| Crystal | Symmetry | Functional | Result | experiment |
|---|---|---|---|---|
| chalcopyrite CuBSe₂ | - | PBE | theoretical density 5.58 g/cm³; formation energy with respect to competing phases 15 meV/atom; cohesion energy 3.87 eV atom⁻¹ | - |
| GdCo₃B₂ | P6/mmm | PBE | theoretical density 8.97 g/cm³; formation energy with respect to competing phases -9 meV/atom; cohesion energy 5.67 eV atom⁻¹; DOS at E_F 0.57 per eV per atom | - |
| Pb2SiO4 | C2 | r2SCAN+rVV10 | theoretical density 6.22 g/cm³; cohesion energy 5.21 eV atom⁻¹ | Pb2SiO4 (phase not stated): density 7.6 g/cm³ |
| Ra₂LuNbO₆ | R3̄m | r2SCAN | theoretical density 8.83 g/cm³; formation energy with respect to competing phases 36 meV/atom; cohesion energy 6.37 eV atom⁻¹ | - |
| Sr₃Sc₂P₄ | C2/c | r2SCAN | theoretical density 3.17 g/cm³; cohesion energy 4.41 eV atom⁻¹ | - |
| RbAu₂Br₇ | P1̄ | r2SCAN+rVV10 | theoretical density 5.21 g/cm³; formation energy with respect to competing phases 58 meV/atom; cohesion energy 2.41 eV atom⁻¹ | - |
| SrBiO₂Cl | I4₁/amd | r2SCAN+rVV10 | theoretical density 6.06 g/cm³; formation energy with respect to competing phases 34 meV/atom; cohesion energy 4.56 eV atom⁻¹ | - |
| LiLuMgSe3 | R3m | r2SCAN+rVV10 | theoretical density 5.27 g/cm³; formation energy with respect to competing phases 36 meV/atom; cohesion energy 4.42 eV atom⁻¹ | - |